Calculated properties

Crystal, Symmetry, Case, Theory, Remark, Result
Si–N bond-breaking reaction between H2F3⁻ and a cluster mimicking silicon nitride (Si(OH)3-NHSi(OH)3) under aqueous conditions, -, "3 further explicit waters, etchant at 1 mol/L, associative path", PBE0-D3(BJ)/SMD//B3LYP-D4, this method missed its lab check, "Gibbs energy of the reactant complex relative to the separated reactants (25 °C) 0.9 kJ/mol; Gibbs energy of the first transition state relative to the separated reactants (Si-F forms and H transfer, 25 °C) 40.2 kJ/mol; Gibbs energy of the intermediate relative to the separated reactants (adduct, 25 °C) -14.9 kJ/mol; Gibbs energy of the second transition state relative to the separated reactants (Si-N breaks and H transfer, 25 °C) 3.3 kJ/mol; Gibbs energy of the product complex relative to the separated reactants (25 °C) -59.0 kJ/mol"
TiAlN2, I41/amd, S trapped at a vacancy of Al, RPBE on rescaled r²SCAN geometries, "not checked against measurements; the small cell strains the interstitial, raising its energy; the lone vacancy reconstructs, with one Ti atom moved from its own site to a site of Al", log10 of the vacancies per host atom needed to trap half of the S (100 °C) -13.8; log10 of the vacancies per host atom needed to trap half of the S (400 °C) -7.7; log10 of the vacancies per host atom needed to trap half of the S (800 °C) -4.9
Cu substituting for Al at the Σ5 (210)[001] symmetric tilt grain boundary in CsCl-type NiAl, -, 2.73 solute atoms per nm², r²SCAN + Landauer transport, this method missed its lab check on pure metals' clean boundaries; may not be converged, specific resistance added to the clean boundary's 0.1 fΩ m²; specific resistance 0.917 fΩ m²; mean electron reflection probability 48.3 %; Landauer conductance per area 0.5264 ×10¹⁵ S/m²
"tetragonal P4mm PbTiO3 (001) grown on a SrO-terminated SrRuO3(001) bottom electrode and capped with an Au(001) top electrode, in short circuit", -, "17 cation planes thick, ending in TiO2, cubic perovskite SrRuO3 and fcc Au strained to fit the film, abrupt single-domain model, polarized away from the top interface, planes counted from the interface that the polarization points away from", r²SCAN+rVV10, not checked against measurements; the top electrode is strained by up to 5.7%, mean cation Bader charge in cation plane 7 2.32 e; mean cation Bader charge in cation plane 8 1.44 e; mean cation Bader charge in cation plane 9 2.32 e; mean cation Bader charge in cation plane 10 1.44 e; mean cation Bader charge in cation plane 11 2.32 e; mean cation Bader charge in cation plane 12 1.43 e
single O atom inserted into amorphous TaB2, -, "mean over cells, no tunneling", r²SCAN + harmonic transition-state theory, "not checked against measurements; a saddle's energy may be too low, if the glass itself settled; a most stable site has a host atom moved to another place, and a lower one may have been missed; one hop may have a higher saddle; an unconverged hop may be higher; for H in metallic glasses such barriers are mostly above the measured ones; a learned potential made the glass; may be off by several orders of magnitude", log10 of the diffusivity in m²/s (25 °C) -59.1; log10 of the diffusivity in m²/s (100 °C) -48.6; log10 of the diffusivity in m²/s (400 °C) -30.0
h-BN, P63/mmc, "Be on B's site next to C on B's site, at the measured lattice, charge 0, Cs symmetry", r2SCAN, -, bond length C-N (the shortest at the defect) 1.325 Å; net spin moment 0 μB
ordered In0.5Al0.5P, #115, C-on-In substitution, DD-RSH-CAM, -, "distance from the C atom to its nearest neighbour, P (charge +1) 1.99 Å; displacement of the C atom from the lattice site (charge +1) 0.02 Å; distance from the C atom to its nearest neighbour, P (charge 0) 1.87 Å; displacement of the C atom from the lattice site (charge 0) 0.61 Å; distance from the C atom to its nearest neighbour, P (charge -1) 1.83 Å; displacement of the C atom from the lattice site (charge -1) 0.85 Å"
CO2 on Al-terminated D0₂₃-ZrAl3(110), -, -, detailed balance with unit sticking on optB88-vdW//rev-vdW-DF2, the same calculation in rev-vdW-DF2 missed its lab check on binding energies, log10 of the desorption rate constant in s⁻¹ (200 °C) 5.1; log10 of the desorption rate constant in s⁻¹ (300 °C) 7.0; log10 of the desorption rate constant in s⁻¹ (400 °C) 8.4
"SiO2(101) (α-cristobalite, single SiOH: 4.9 nm⁻²)", -, "Si atom (in H5N2Si; bonded to 2 H and N, and to O of the surface) of the adsorbed product of the step O-SiH3* + N2H4 → O-SiH2(NHNH2)* + H2 (earlier: SiH3(NiPr2) binds at O-H and loses NiPr2 as HNiPr2), coverage 0.61 per nm²", PBEsol ΔSCF on r²SCAN+rVV10 geometries, "its lab check passed, but had no case like this; the product may have lower forms", "core-level Si 2p3/2 binding energy (from the vacuum level of the adsorbate-free surface, calibrated to one measured line) 107.30 eV; core-level Si 2p3/2 binding-energy shift (relative to the substrate's own line) -1.10 eV"
amorphous In-Ga-O with In:Ga = 1:1, -, "O atom (of a hydroxyl; neighbours Ga at 2.09 Å (which has 4 O), In at 2.40 Å (6 O), In at 2.40 Å (6 O); H at 0.973 Å; 0.97 Å from the defect) at interstitial H (charge -1; as a hydroxyl; nearest metals Ga at 2.6 Å, In at 2.6 Å, In at 2.6 Å, Ga at 3.1 Å and In at 3.2 Å)", r2SCAN, "not checked against measurements; a learned potential made the glass; it may ionize in a larger cell; metals trap two of the electrons, and in HSE06 such forms are almost never as stable as charge +1; includes a lasting rearrangement of the glass; without the cell's charged background, about 0.2 eV higher per unit of positive charge; with the core hole its sign may differ", initial-state O 1s binding-energy shift (relative to its element's mean in the defect-free film) 0.27 eV; initial-state O 1s binding-energy shift (relative to the same atom without the defect) -0.17 eV
SiO2 on 4H-SiC(11-20), -, O atom (bonded to 3 Si at 1.84 to 1.86 Å; 0.3 Å from the defect's centre; 2.5 Å into the 4H-SiC from the interface) at a C vacancy (charge +2; 2.2 Å into the 4H-SiC from the interface) in a stack, HSE06 ΔSCF, atoms' shifts narrowly missed their lab check; one small model of the interface; atoms move off their sites; includes this model's interface dipole, core-level O 1s binding-energy shift (relative to the mean line inside the amorphous SiO2 without the defect) 1.74 eV
the aqueous cleavage of the W-O bond of WO2(OH)-OWO2OH (a cluster model of WO3) by Cl⁻, -, "3 further explicit waters, etchant at 1 mol/L, a path on which the metal first binds the new group", PBE0-D3(BJ)/SMD//B3LYP-D4, "this method missed its lab check; includes the metal's uptake of water; the metal may hold too few waters; forms with a further bridge, which can be much lower, were left out", "Gibbs energy of the reactant complex relative to the separated reactants (25 °C) -42.5 kJ/mol; Gibbs energy of the first transition state relative to the separated reactants (W-Cl forms, 25 °C) -32.1 kJ/mol; Gibbs energy of the intermediate relative to the separated reactants (with the bond whole and a new group other than water on the metal, 25 °C) -35.8 kJ/mol; Gibbs energy of the product complex relative to the separated reactants (25 °C) -8.7 kJ/mol"
"HfO2(001) (monoclinic, hydroxylated, 7.6 bridging OH/nm²)", -, "band of the Hf-O stretch of O bonded to three Hf (mixed with the antisymmetric Hf-O stretch of O bonded to three Hf; the lower in wavenumber of 2 such; one mode per cell) at the reacting site after the step O-H* + O-HfCl3* → (O)2HfCl2* + HCl (earlier: HfCl4 binds at O-H and loses Cl as HCl; one surface proton had also moved), 1.1 nm² cell", PBEsol, "not checked against measurements; the product may have lower forms; less sure, as it couples to atoms that were held", "infrared intensity (per cell, field normal to the surface) 0.2 km/mol"
Al1 N1 Ti2, #194, "MAX-phase structure, in tension along [2-1-10], other stresses relaxed", r2SCAN, -, Young's modulus (at small strain) 304 GPa
hydroxyl-terminated α-Al2O3(0001) at a bridging OH coverage of 15.3 nm⁻², -, "Al atom (in C4H10AlO4; bonded to O and C, and to 3 O of the surface) of the adsorbed product of the step O-AlMe(OiPr)* + O3 → O-AlMe(OCMe2-OOOH)* (earlier: AlMe2(OiPr) monomer binds at O-H and loses Me as CH4), coverage 0.73 per nm²", HSE06 ΔSCF on r²SCAN+rVV10 geometries, "its lab check passed, but had no case like this; its calibration, in a metal, may not carry over; the product may have lower forms", "core-level Al 2p3/2 binding energy (from the vacuum level of the adsorbate-free surface, calibrated to one measured line) 77.57 eV"
bare Rh(111), -, "C atom (in a molecule with no bond to the surface; bonded to 3 H and C; one of 3 alike) of intact adsorbed GaEt3, coverage 1.01 per nm²", r²SCAN on r²SCAN+rVV10 geometries, "at best metastable, as a reacted form is lower; a charge-transfer final state, so the main line may lie higher", "Bader charge of C (with the core hole, counting its charge) -1.08 e; adsorbate's gain of Bader electrons with the core hole (which overstates the charge transfer) 0.41"